First-principles data

Task: estimate the DFT-PBEsol result for Au$_4$CaSb (F$\bar{4}$3m).
Answer: mean density of states in a window of roughly ±0.2 eV centred on E$_F$ 0.356 states/eV per atom, G$_H$ 28.56 GPa, E$_{Hill}$ 78.97 GPa, elastic stiffness c11 140.2 GPa, elastic stiffness c12 98.40 GPa and elastic stiffness c44 35.17 GPa

Q: What does OFR2 give for In$_2$LuBa (P4/mmm)?
A: The mean density of states in a window of roughly ±0.2 eV centred on E$_F$ is 0.700 states/eV per atom and the ⟨v$_F$⟩ is 4.713 10⁵ m/s.

Task: estimate the TM result for Al$_4$CuNbTi$_2$ (Pmmm).
Answer: mean density of states in a window of roughly ±0.2 eV centred on E$_F$ 0.496 states/eV per atom

Task: estimate the DFT-r2SCAN result for Ni$_2$RuTi (P4/mmm).
Answer: mean density of states in a window of roughly ±0.2 eV centred on E$_F$ 1.100 states/eV per atom, ⟨v$_F$⟩ 2.504 10⁵ m/s, polarization-averaged intraband plasma energy 4.536 eV, Drude plasma frequency for light polarized in the basal plane 4.254 eV, free-carrier plasma energy in the c direction 5.053 eV and orientation-averaged ρλ product 8.374 10⁻¹⁶ Ω m²

Task: estimate the DFT-r2SCAN result for IrO$_2$ (P4$_2$/mnm) (+2% uniaxial deformation along [110], cell otherwise fixed).
Answer: mean density of states in a window of roughly ±0.2 eV centred on E$_F$ 0.495 states/eV per atom, polarization-averaged intraband plasma energy 3.774 eV, orientation-averaged ρλ product 12.42 10⁻¹⁶ Ω m², strain energy per atom 6.746 meV/atom and uniaxial stress σ (positive in tension) 9.859 GPa

Task: estimate the DFT-HSE06 result for WZr$_2$HfN$_4$ (P2/m).
Answer: mean density of states in a window of roughly ±0.2 eV centred on E$_F$ 0.228 states/eV per atom

Task: estimate the LAK result for NbWCN (Pmn21).
Answer: mean density of states in a window of roughly ±0.2 eV centred on E$_F$ 0.099 states/eV per atom

Q: What does DFT-HSE06 give for Sr2PdPt (R3m)?
A: The mean density of states in a window of roughly ±0.2 eV centred on E$_F$ is 0.600 states/eV per atom, the ⟨v$_F$⟩ is 2.792 10⁵ m/s, the G$_H$ is 9.12 GPa, the E$_{Hill}$ is 24.42 GPa, the elastic stiffness c11 is 65.00 GPa and the elastic stiffness c12 is 39.37 GPa.

Task: estimate the DFT-PBEsol result for AlNi$_2$Ta (Fm$\bar{3}$m).
Answer: mean density of states in a window of roughly ±0.2 eV centred on E$_F$ 0.579 states/eV per atom, ⟨v$_F$⟩ 3.509 10⁵ m/s, G$_H$ 60.92 GPa, E$_{Hill}$ 166.6 GPa, elastic stiffness c11 252.3 GPa and elastic stiffness c12 188.5 GPa

Q: What does DFT-PBEsol give for W$_2$Ta (Cmmm)?
A: The mean density of states in a window of roughly ±0.2 eV centred on E$_F$ is 0.424 states/eV per atom, the polarization-averaged intraband plasma energy is 7.287 eV and the orientation-averaged ρλ product is 8.661 10⁻¹⁶ Ω m².

Task: estimate the HISS result for PtPd$_5$ (P4/mmm) (using the Pd$_5$Ni cell parameters).
Answer: mean density of states in a window of roughly ±0.2 eV centred on E$_F$ 1.126 states/eV per atom

Q: What does DFT-r2SCAN give for Pb4SiGe3 (P3m1) (on the lattice of Sn4SiGe3)?
A: The mean density of states in a window of roughly ±0.2 eV centred on E$_F$ is 0.101 states/eV per atom.